Task: estimate the r²SCAN result for Ra2IBr7 in P1 (remark: doubtful: the cell and its end members may not have kept one structure).
Answer: energy of mixing from RaI4 and RaBr4 in the P-1 structure -33.08 meV/atom